DFT results

crystal  space group  theory  result  measured
2H-copper aluminum dioxide  P63/mmc  PBEsol  density 5.13 g/cm3; E_hull (compound itself excluded from the hull) -25 meV atom⁻¹  CuAlO2 (rhombohedral, R-3m): density = 5.104 g/cm³ (X-ray)
Y6PtCu23Zn6  P3m1  PBEsol  bulk modulus B 124 GPa  -